Within PBE+D3(BJ), VSSe (No. 156) (-1% (0001) biaxial strain) is found to have a lattice constant a of 3.179 Å, a cell length c of 24.09 Å, a density ρ of 5.101 g cm⁻³, an avg. NN distance r_NN of 2.389 Å, a minimum distance from S to its nearest neighbors of 2.321 Å and a longest center-to-vertex distance in the S coordination polyhedron of 2.351 Å.
LiBiO3 (lithium bismuth oxide) (No. 161) was studied in DFT (PBEsol), where its lattice constant a equals 5.323 Å, its cell length c equals 14.22 Å, its density ρ equals 7.532 g cm⁻³ and its avg. NN distance r_NN equals 2.027 Å.
Within PBE+U, Ag2Ni3NbO8 (R-3m) is found to have a lattice constant a of 6.259 Å and a cell length c of 15.11 Å.
BaAg2TiSe4 (barium silver titanium selenide) (No. 23) (-2% (010) biaxial strain) was studied in DFT (PBEsol), where its lattice constant a equals 6.482 Å, its lattice parameter b equals 7.686 Å, its cell length c equals 8.219 Å, its density ρ equals 5.814 g cm⁻³, its avg. NN distance r_NN equals 2.545 Å and its minimum distance from Se to its nearest neighbors equals 2.397 Å.
Within PBE+D3(BJ), ZrTiSe2S2 (P3m1) (+0.5% biaxial strain in the (0001) plane) is found to have a lattice constant a of 3.573 Å, a cell length c of 23.09 Å, a density ρ of 4.699 g cm⁻³, an avg. NN distance r_NN of 2.555 Å, a minimum distance from Zr to its nearest neighbors of 2.543 Å and a longest center-to-vertex distance in the Zr coordination polyhedron of 2.659 Å.
Within DFT (PBE), Ba2YTi3O8 (P4/mmm) is found to have a lattice constant a of 3.988 Å, a cell length c of 11.53 Å, a density ρ of 5.749 g cm⁻³, an avg. NN distance r_NN of 2.138 Å, a minimum distance from Ti to its nearest neighbors of 1.962 Å and a longest center-to-vertex distance in the Ti coordination polyhedron of 2.109 Å.
MoVS4 (molybdenum vanadium sulfide) (No. 187) (+1% uniaxial deformation along [1-100]) was studied in rev-vdW-DF2, where its lattice constant a equals 3.186 Å, its cell length c equals 12.05 Å, its density ρ equals 4.341 g cm⁻³, its avg. NN distance r_NN equals 2.380 Å, its minimum distance from V to its nearest neighbors equals 2.352 Å and its longest center-to-vertex distance in the V coordination polyhedron equals 2.360 Å.
In2YAlN4 (indium yttrium aluminum nitride) (No. 156) (+0.75% (0001) biaxial strain) was studied in DFT (PBE), where its lattice constant a equals 3.554 Å, its cell length c equals 11.23 Å, its density ρ equals 5.429 g cm⁻³, its avg. NN distance r_NN equals 2.089 Å, its minimum distance from In to its nearest neighbors equals 2.169 Å and its longest center-to-vertex distance in the In coordination polyhedron equals 2.217 Å.